Simulation summary

Re_6 cluster on the clean m-HfO2(-111) surface, lowest heaped or upright form; r²SCAN+rVV10; shortest Re-Re distance within the cluster 2.39 Å; shortest distance to a surface O atom 2.10 Å; net Bader charge on the cluster 0.42 e; net Hirshfeld spin moment on the cluster 2.1 μB; adhesion energy against the free cluster frozen in this shape (positive if bound) 7.91 eV